r2SCAN gives the (110) face of tetragonal Ti4AgAl5 (P4/mmm) (6.0 Å thick) a work function of 4.2 eV. HSE06 gives the (001) surface of BaPdSn (P213) (7.1 Å film) a density of states within about 0.2 eV of the Fermi level of 0.553 states/eV per atom. HSE12s+SOC predicts that the (110) face of cubic Li2CaGe (Fm-3m) (11.6 Å thick) (remark: doubtful: it includes the strain energy of another functional's geometry) has a surface energy of 0.8 J/m2. PBEsol gives Tl4C2SeS5 (C2) a volume of 24 Å³/atom. vdW-DF3-opt1 predicts that monoclinic YCuSTe (P21/c) has a theoretical band gap of 0.5 eV. r2SCAN+SOC gives indium at the gallium position (site 3 of 7) in rhombohedral Ga7P4As2Sb (R3m) (1 in every 21 substituted) (remark: doubtful: it includes the strain energy of another functional's geometry) a substitution energy of 0.3 eV. r2SCAN predicts that orthorhombic PdPt5CoAl2 (Fmm2) has a largest spin moment on one atom of 2.094 μB. HISS+SOC gives the (11-20) face of rhombohedral CdGaSbSe (R3m) (6.5 Å thick) a theoretical smallest direct gap of 1.788 eV. SCAN+rVV10 predicts that lanthanum at the tantalum position in tetragonal TaMoN (P4/nmm) (with 12.5% lanthanum) has a density of states within about 0.4 eV of the Fermi level of 0.257 states/eV per atom. HSE06 gives zinc at the cadmium position in rhombohedral CdInSbSe (R3m) (1 in every 7 substituted) (remark: doubtful: it includes the strain energy of another functional's geometry) a substitution energy of 0.1 eV. HSE06 predicts that the (110) face of tetragonal Pb2Sn2S3Se (P4mm) (8.8 Å thick) has a mean distance to the nearest neighbour of 2.713 Å, a distance between the film's outermost nuclei of 5.794 Å and a shortest distance between two atoms of 2.555 Å. HISS predicts that the (101) surface of Nb5Mo4Ru (P4/mmm) (12.5 Å film) has a work function of 3.5 eV. PBEsol predicts that the (110) face of cubic BNbO4 (F-43m) (5.4 Å thick) has an electron affinity of 4.7 eV. LDA predicts that rhombohedral MnNiSe3 (R-3) (remark: not the ground state) has a density of states within about 0.4 eV of the Fermi level of 0.807 states/eV per atom, a spin polarisation near the Fermi level of -25.26 % and a largest spin moment on one atom of 2.345 μB. r2SCAN predicts that scandium at the plutonium position in trigonal PuH3 (P-3m1) (1 in every 12 substituted) has a density of states within about 0.4 eV of the Fermi level of 0.254 states/eV per atom, a spin polarisation near the Fermi level of 9.07 %, a net spin moment of the cell of 4.996 μB and a largest spin moment on one atom of 4.905 μB. SOGGA predicts that Ni3B (I-4) has a density of states within about 0.4 eV of the Fermi level of 0.879 states/eV per atom.